First-principles data

DFT-LDA predicts that cadmium on the zinc site in tetragonal ZnCN2 in #122 (1/12 substitution) (remark: doubtful: it includes the strain energy of another functional's geometry) has a substitution energy of 1.05 eV.
HSE06 hybrid DFT gives Au substituting for Ag (6-fold site) in Ca3Ag8 in Im-3m (1 in 32) a computed energy gap between occupied and unoccupied states of 0.000 eV.
r2SCAN meta-GGA predicts that a neutral bismuth vacancy (site 1 of 2) in rhombohedral RuBi2CaO6 in #146 (periodic cell with 30 atoms) has an electronic DOS in a window of about ±0.4 eV centered on the Fermi energy of 0.067 states/eV per atom, a spin polarisation of the electronic states near the Fermi level of 5.97 %, a total magnetization of the cell of 9 μB and a largest on-site spin moment of 1.759 μB.
DFT (PBEsol) gives the monoclinic InAg2Sr2(100) surface in #15 (5.1 Å thick film) an electronic DOS in a window of about ±0.2 eV centered on the Fermi energy of 0.718 states/eV per atom.
r2SCAN+rVV10 predicts that the (010) surface of Fr4RbBr5 in Immm (10.9 Å film) has a valence band maximum below the vacuum level of 5.86 eV.
HSE06 hybrid DFT gives a neutral Ta vacancy in TaVO5 in Pmc21 (28-atom cell) a computed energy gap between occupied and unoccupied states of 0.826 eV, a total magnetization of the cell of 3 μB and a largest on-site spin moment of 1.332 μB.
TM gives rhombohedral AuMn2C in #166 an electronic DOS in a window of about ±0.4 eV centered on the Fermi energy of 0.489 states/eV per atom, a spin polarisation of the electronic states near the Fermi level of -37.95 % and a largest on-site spin moment of 2.749 μB.
vdW-DF2 gives a slab model of the (101) surface of In2Co (thickness: approx. 8 Å) an electronic DOS in a window of about ±0.2 eV centered on the Fermi energy of 0.869 states/eV per atom.
r2SCAN meta-GGA gives a neutral cesium interstitial in orthorhombic Cs2As3 in #69 (periodic cell with 30 atoms) a largest displacement magnitude among host-lattice atoms of 1.153 Å.
DFT-LDA gives the orthorhombic Rh3Ir(110) surface in #47 (4.4 Å thick film) (remark: doubtful) an electronic DOS in a window of about ±0.2 eV centered on the Fermi energy of 1.650 states/eV per atom.
rev-vdW-DF2 gives Ge substituting for Al in Ca2Al2Se5 in P-3m1 (1 in 8) a substitution energy of 2.01 eV.
DFT (PBEsol) predicts that the orthorhombic InMg2Ba6(100) surface in #69 (12.1 Å thick film) has a computed band gap of 0.00 eV.